formula & system & theory & remark & TS distance between the Co and N atoms that become bonded [Å] & TS distance between the H and O atoms that become bonded [Å] & TS distance between the H and C atoms that become bonded [Å] & d(N–H) at the TS (bond cleaved) [Å] & d(O–H) at the TS (bond cleaved) [Å] & length of the shortest of 5 scissile Co–C bonds in the TS geometry [Å] \\
\hline
α-cristobalite SiO$_2$(101) with 4.9 single Si-OH groups per nm² & reaction O-Co(C5H5)* + NH3 → O-Co(NH2)* + CpH (co-reactant's ligand exchange; following O-H* + CoCp2 → O-Co(C5H5)* + CpH; the grafted Co is bonded to one O and one OH of the surface), 1.63 nm² cell & r²SCAN+rVV10 & the reference surface isn't in its lowest form & 1.95 & 1.78 & 1.23 & 1.04 & 1.62 & 2.05 \\